compound; space group; system; functional; remark; H–P bond length at the defect (64-site supercell, single k-point) [Å]; Mg–H bond length at the defect (64-site supercell, single k-point) [Å]
zinc-blende GaP; F-43m; Mg on Ga's site next to interstitial H, charge 0, Cs symmetry; RPBE at r2SCAN's lattice; the cell may be too small; 1.433; 1.908